Calculated properties

NH₃* + F* → NH₂* + HF* step on Al-terminated ZrAl₃(110) with the D0₂₃ structure / rev-vdW-DF2 / N-H distance in the transition state (breaking bond) 1.60 Å / H-F distance in the transition state (forming bond) 0.99 Å / magnitude of the transition state's imaginary frequency (rigid slab) 180 cm-1 / net Bader charge on the adsorbate in the transition state -0.92 e / zero-point correction to the forward barrier -0.07 eV